## Li3Zr12O8N8 (space group P2/m)
r2SCAN results
shear modulus: 70 GPa
Young's modulus: 177 GPa

## Bi3 O6 Sr2 (space group Amm2, No. 38)
HSE06 results
calculated band gap: 1.81 eV

## FeCo47Si23B (space group P1)
r2SCAN results
calculated band gap: 0.00 eV

## indium(III) arsenate (InAsO₄) (space group P2₁/c, No. 14)
r²SCAN+rVV10 results
bulk modulus: 56 GPa

## Fe3 La1 Si2 (space group P6₃/mmc, No. 194)
r2SCAN results
largest atomic moment: 2.76 μB
magnetisation: 0.74 T
size of the spin polarisation at Fermi level: 13 %
lead of parallel spins over the best other order: 11 meV per magnetic atom

## Li9MgIrPd7In6 (space group P2), (11-1) surface
r²SCAN+rVV10 results
surface energy: 1.13 J/m²

## Ba1 Cu1 Si2 Th1 Zn1 (space group P2₁/m, No. 11)
r2SCAN results
formation energy: -0.56 eV per atom

## grossite CA2
r2SCAN results
density: 2.90 g/cm³
energy above competing phases: 3 meV/atom
cohesive energy: 6.34 eV/atom
measured: density 2.88 g/cm³ (grossite, calculated from X-ray cell)

## (100) Al1 Mn1 Zr1 surface (space group Cmcm, No. 63)
r2SCAN results
surface energy: 1.91 J/m²

## dichromium boride (Cr₂B) (space group I4/mcm, No. 140), (310) slab, non-spin-polarized
r2SCAN results
work function: 4.66 eV
measured: Cr2B (phase not stated): work function 2.58 eV (298 K)

## (112̄1) WC-type ruthenium monoboride surface
r2SCAN results
adsorption energy of whole H2O in r2SCAN: -0.88 eV

## (211) Os1 V1 surface (space group Pm3̄m, No. 221)
r2SCAN results
work function: 4.15 eV

## Zn3Ge7P6 (space group P-4m2)
r2SCAN results
elongation of the equilibrium shape: 1
flatness of the equilibrium shape: 1.07
share of the equilibrium shape on its main form of face: 47 %
mean surface energy of the equilibrium shape: 0.92 J/m²
formation energy of a 5 nm particle: -0.031 eV per atom
sphericity of the equilibrium shape: 0.95

## diboron trisulfide (B₂S₃) (space group C2/m, No. 12)
optB86b-vdW results
density: 2.17 g/cm³
measured: B2S3 (amorphous, vitreous): density 1.55 g/cm³

## (123̄0) Cu3 Pd12 Sb4 surface (space group P6₃/m, No. 176), slab: large
learned potential, on a structure that it relaxed and DFT didn't results
adsorption energy of H by a learned potential, on a structure that it relaxed and DFT didn't: -0.61 eV
adsorption energy of S by a learned potential, on a structure that it relaxed and DFT didn't: -1.91 eV
adsorption energy of H less that of S by a learned potential, on a structure that it relaxed and DFT didn't: 1.30 eV

## (112̄0) CaCu5-type YCu₅ surface (space group P6/mmm, No. 191)
r2SCAN results
surface energy: 1.60 J/m²

## Sr2ZrMoO6 (space group P21/c)
r2SCAN results
largest atomic moment: 0.98 μB
magnetisation: 0.00 T
lead of parallel spins over the best other order: -16 meV per magnetic atom

## Rb1 Te20 Y7 (space group P1̄, No. 2)
r²SCAN+rVV10 results
elongation of the equilibrium shape: 1.05
flatness of the equilibrium shape: 2.36
share of the equilibrium shape on its main form of face: 52 %
mean surface energy of the equilibrium shape: 0.36 J/m²
formation energy of a 5 nm particle: -1.047 eV per atom
sphericity of the equilibrium shape: 0.80

## (0001) C2 Hf3 Sn2 surface (space group R3̄m, No. 166)
r2SCAN results
work function: 5.18 eV

## silver gallium telluride (AgGaTe₂) (space group I4̄2d, No. 122)
r²SCAN+rVV10 results
formation energy: -0.30 eV per atom
measured: formation enthalpy -119.6 kJ/mol (298 K, EMF)

## Sr1 Zn5 (space group P6/mmm, No. 191)
r2SCAN results
shear modulus: 37 GPa
Young's modulus: 93 GPa

## Ca4 Cr3 O16 V1 (space group C222, No. 21)
r²SCAN+U results
remark: the magnetic order is undecided
magnetic moment: 0.04 μB per atom

## Hf1 K1 O4 Rb1 (space group P2₁/c, No. 14)
r2SCAN results
formation energy: -2.34 eV per atom

## Ba9 Bi2 Te6 (space group Cmcm, No. 63), Vac(Te)⁰
r²SCAN+rVV10 results
change of the net moment by a vacancy: 0.97 μB